CrSi4P4 (P1)
functional: r²SCAN
ρλ along the worst axis: 60.0 ×10⁻¹⁶ Ω m²
current spin polarization: -100 %

Ba4CaH10 (R-3m)
functional: r2SCAN shifted to the HSE06 gap
static refractive index n(0): 1.83
high-frequency dielectric constant ε∞: 3.34
RI at 589 nm: 1.90
long-wavelength birefringence: 0.005
birefringence at 589 nm: 0.006
threshold energy for direct absorption of 1 per micrometer: 3.17 eV

C14H15N3O3 (P-1)
functional: r2SCAN with spin–orbit coupling
VB spin splitting: 0.00 meV
spin-splitting parameter α of the valence band: 0.00 eV Å
spin splitting ΔCB: 0.00 meV
conduction band spin splitting parameter αc: 0.00 eV Å

La6AlSe5 (C2/m)
functional: r2SCAN+rVV10
absorption cross section per unit volume of a small sphere in water from 400 to 700 nm: 24 μm²/μm³
absorption cross section per unit volume of a small sphere in water from 700 to 1350 nm: 15 μm²/μm³

Mn2YbGe2 (I4/mmm)
functional: r²SCAN
imaginary part of the interband dielectric function at 0.5 eV: 37
imaginary part of the interband dielectric function at 0.75 eV: 24
imaginary part of the interband dielectric function at 1 eV: 10
imaginary part of the interband dielectric function at 1.25 eV: 9.5
imaginary part of the interband dielectric function at 1.5 eV: 13
imaginary part of the interband dielectric function at 2 eV: 18

Ni3Mn2VP6O24 (R3)
functional: r2SCAN+U
logarithmic volume derivative of the magnetic moment: 0.94
modulus of hydrostatic compression: 111 GPa

CuPbSF (P4/nmm)
functional: r²SCAN
NN Cu–S separation: 2.41 Å
NN Pb–F separation: 2.51 Å

CoZrLa (P4/nmm)
functional: r²SCAN
magnetization M: 0.0 μB/atom

Al5Pd4La2 (Fmmm)
functional: r²SCAN
mean Bader basin volume V_Bader of La: 22.3 Å3
mean Bader basin volume V_Bader of Pd: 27.1 Å3
mean Bader basin volume V_Bader of Al: 12.2 Å3

Pt2IrLi (Cmmm)
functional: r²SCAN
absorption cross section per unit volume of a small sphere in water from 400 to 700 nm: 13 μm²/μm³
absorption cross section per unit volume of a small sphere in water from 700 to 1350 nm: 2.2 μm²/μm³

CuAuO2 (P63/mmc)
functional: r²SCAN
NN Cu–O separation: 2.00 Å
NN Au–O separation: 2.02 Å

Bi3LaS6 (P21/m)
functional: r2SCAN+rVV10
electric field gradient (EFG) Vzz at lanthanum nuclei: -4.51 ×10²¹ V/m²
asymmetry parameter of the electric field gradient at La: 0.67
La quadrupolar coupling constant CQ (absolute value): 22.5 MHz
La NQR frequency ν_NQR (highest line): 4.59 MHz

Ga4IrFeSc2 (Amm2)
functional: r²SCAN
NN Fe–Ga separation: 2.50 Å
dNN(Ga–Ga): 2.52 Å
NN Ir–Ga separation: 2.55 Å
NN Sc–Ir separation: 2.81 Å
NN Sc–Ga separation: 2.85 Å

Ga2CuCoLa (P4/nmm)
functional: r²SCAN
average volume per atom: 18 A^3/atom

SnErGe (Cmcm)
functional: r²SCAN
imaginary part of the interband dielectric function at 3 eV: 17
imaginary part of the interband dielectric function at 5 eV: 9.3

TiVW4 (C2/m)
functional: r²SCAN
density of states at the Fermi level: 0.82 per eV per atom

HfCaRb2Te4 (P2/m)
functional: r2SCAN with spin–orbit coupling
VB spin splitting: 0.00 meV
spin-splitting parameter α of the valence band: 0.00 eV Å
spin splitting ΔCB: 0.00 meV
conduction band spin splitting parameter αc: 0.00 eV Å

Mn5MgS8 (I-4m2)
functional: r²SCAN
mean Bader basin volume V_Bader of Mg: 6.3 Å3
mean Bader basin volume V_Bader of Mn: 10.9 Å3
mean Bader basin volume V_Bader of S: 25.7 Å3

Rb2Ni(SO4)2·6H2O Tutton salt
functional: HSE
calculated bandgap energy: 6.3 eV

Pb3P6O6N8 (P-3)
functional: r2SCAN shifted to the HSE06 gap
refractive index for 589 nm light polarised normal to the c axis: 2.12
c-axis refractive index at 589 nm: 2.15

Ag2MgSiSe4 (I-42m)
functional: r2SCAN+rVV10 shifted to the HSE06 gap
calculated E_onset − Eg: 0.07 eV
threshold energy for direct absorption of 10 per micrometer: 3.23 eV
direct optical absorption coefficient α at λ = 589 nm: 2.2 per μm
η_max of an ideal 0.5 μm thick solar cell (direct transitions only): 22.5 %

Nb3Rh2Ir (P4/mmm)
functional: r²SCAN
average Bader charge of Nb: 1.10 e
average Bader charge of Rh: -1.04 e
average Bader charge of Ir: -1.22 e

ScMg2Ir2 (Cmmm)
functional: r²SCAN
ρλ along the worst axis: 19.9 ×10⁻¹⁶ Ω m²

TiAgSn (P63/mmc)
functional: r²SCAN
ε1 at 633 nm: 4.4
imaginary permittivity ε″ at 633 nm: 17

InGeO3 (C2/c)
functional: r²SCAN
elastic tensor component C46: -9.7 GPa

AcCrPuO6 (P-31c)
functional: r²SCAN
valence-band hole effective mass within the ab plane: 7.7 m0
c-axis hole effective mass: 5.4 m0

Ti3MgSr4O12 (Im-3m)
functional: r²SCAN
average Bader charge of Sr: 1.64 e
average Bader charge of Mg: 1.75 e
average Bader charge of Ti: 2.33 e
average Bader charge of O: -1.27 e

Pb2Rb2CsF7 (C2/m)
functional: r²SCAN
NN Pb–F separation: 2.32 Å
NN Rb–F separation: 2.67 Å
NN Cs–F separation: 3.25 Å

TiUAlO6 (P-31c)
functional: r2SCAN+U
average volume per atom: 11 A^3/atom

AlMgLa2N (P4/mmm)
functional: r²SCAN
La 5d partial density of states at the Fermi level per eV per La atom: 0.34
La 4f partial density of states at the Fermi level per eV per La atom: 0.044
Al 3p partial density of states at the Fermi level per eV per Al atom: 0.33
N 2p partial density of states at the Fermi level per eV per N atom: 0.034

NaTiSbO5 (C2/c)
functional: r²SCAN
conduction-band effective mass: 1.30 m0

Pd2Ge (Pnma)
functional: r²SCAN
ε1 at 633 nm: 0.47
imaginary permittivity ε″ at 633 nm: 22